Computed values

HSE predicts that Pt substituting for Al in PdAl2 in Fm-3m (1 in 32) (remark: doubtful) has a substitution energy E_sub of 0.39 eV. r²SCAN gives a Pb-for-Ag substitution (PbAg) in Ag2GaAl4 in R-3m (1 in every 8 substituted) a substitution energy E_sub of 1.52 eV. PET-OMat-S+D3(BJ) (machine-learned potential) predicts that a Bi-for-Ge substitution (BiGe) in Zn2GeO4 in I4_1/amd (1 in every 4 substituted) has a substitution energy E_sub of 2.71 eV. GGA-PBEsol predicts that a Te-for-Br substitution (TeBr) (2-fold site) in KBr3 in R-3m (1 in every 24 substituted) has a substitution energy E_sub of 1.27 eV. GGA-PBEsol predicts that a Bi-for-Sn substitution (BiSn) (4-fold site) in Sr2Zn4GaSn3 in P-4m2 (1 in every 12 substituted) has a substitution energy E_sub of 0.34 eV. GGA-PBEsol predicts that a Co-for-Fe substitution (CoFe) in Zr3Fe in P4/mmm (1 in every 8 substituted) has a substitution energy E_sub of -0.28 eV. r²SCAN gives a Ti-for-Hf substitution (TiHf) (site 2 of 2) in Sr3CaHf4O12 in Pm (1 in every 8 substituted) (remark: doubtful) a substitution energy E_sub of 1.27 eV. r²SCAN gives a Hf-for-Au substitution (HfAu) in auricupride (AuCu3) (1 in every 8 substituted) a substitution energy E_sub of 0.20 eV. GGA-PBEsol predicts that Au substituting for Rh in TiRh3 in Pm-3m (1 in 24) has a substitution energy E_sub of 0.20 eV. vdW-DF3-opt2 predicts that a Zr-for-Ti substitution (ZrTi) (next to 8 Fe) in Ti4Fe3Ni in Pmmm (1 in every 16 substituted) (remark: doubtful: it includes the strain energy of another functional's geometry) has a substitution energy E_sub of 0.77 eV. MACE-MPA-0 (machine-learned potential) gives a C-for-N substitution (CN) in eta-Ti3N2 in R-3m (1 in every 14 substituted) a substitution energy E_sub of 1.82 eV. HSE gives an As-for-Ge substitution (AsGe) (next to 3 Hf and 6 Ru) in HfRuGe in Cc (1 in every 12 substituted) a substitution energy E_sub of -0.21 eV. r²SCAN gives As substituting for Te (site 1 of 3) in Hg6SeTe5 in P2 (1 in 10) a substitution energy E_sub of 1.12 eV. GGA-PBEsol predicts that S substituting for N (site 1 of 2) in Y5TiN6 in C2/m (1 in 18) has a substitution energy E_sub of 0.55 eV. r²SCAN predicts that In substituting for Al (7-fold site) in Sr3Au2Al7 in C2/m (1 in 21) has a substitution energy E_sub of -0.02 eV. GGA-PBEsol predicts that Re substituting for Ta in TaCo2Al in Fm-3m (1 in 8) has a substitution energy E_sub of 1.63 eV.